Computed values

YbAlPO (space group No. 26) was studied in r2SCAN meta-GGA, where its shortest Al–O distance equals 1.82 Å, its shortest Al–P distance equals 2.35 Å and its shortest Yb–O distance equals 2.35 Å.
Within r2SCAN meta-GGA, intermetallic Y3PdPt2In3 (space group No. 189) is found to have a shortest Pd–In distance of 2.75 Å, a shortest Pt–In distance of 2.89 Å and a shortest Y–Pt distance of 3.00 Å.
the niobium antimonide Nb3Sb (space group No. 223) was studied in r2SCAN meta-GGA, where its minimum Nb–Nb interatomic distance equals 2.64 Å and its shortest Nb–Sb distance equals 2.95 Å.
Hf2CoRhAs2 (space group Pm) was studied in r2SCAN meta-GGA, where its shortest Co–As distance equals 2.47 Å, its shortest Hf–Co distance equals 2.48 Å and its shortest Hf–Rh distance equals 2.57 Å.
Within r2SCAN+U, the nickel iridium oxide NiIr2O6 (space group No. 136) is found to have a shortest Ir–O distance of 1.92 Å and a shortest Ni–O distance of 1.97 Å.
intermetallic NbPd9Al2 (space group No. 123) was studied in r2SCAN meta-GGA, where its shortest Pd–Al distance equals 2.68 Å, its shortest Nb–Pd distance equals 2.75 Å and its minimum Pd–Pd interatomic distance equals 2.75 Å.
Within r2SCAN+rVV10, La4SiTe2Se (space group No. 10) is found to have a shortest La–Si distance of 3.01 Å, a shortest La–Se distance of 3.08 Å and a shortest La–Te distance of 3.24 Å.
Within r2SCAN meta-GGA, intermetallic InGa12Al6 (space group No. 166) is found to have a shortest Ga–Al distance of 2.69 Å, a minimum Ga–Ga interatomic distance of 2.71 Å and a shortest In–Ga distance of 2.84 Å.
CaAcSnN3 (space group Pmmn) was studied in r2SCAN meta-GGA, where its shortest Sn–N distance equals 2.06 Å, its shortest Ca–N distance equals 2.43 Å and its shortest Ac–N distance equals 2.66 Å.
intermetallic NiRh3Ga4 (space group No. 69) was studied in r2SCAN meta-GGA, where its shortest Ni–Ga distance equals 2.57 Å and its shortest Rh–Ga distance equals 2.57 Å.
intermetallic TaFeNiAl (space group No. 216) was studied in r2SCAN meta-GGA, where its shortest Fe–Al distance equals 2.58 Å, its shortest Ta–Fe distance equals 2.58 Å and its shortest Ta–Ni distance equals 2.58 Å.
Within r2SCAN+U+rVV10, the rubidium potassium titanium bromide RbK2TiBr6 (space group No. 1) is found to have a shortest Ti–Br distance of 2.60 Å, a shortest K–Br distance of 3.20 Å and a shortest Rb–Br distance of 3.25 Å.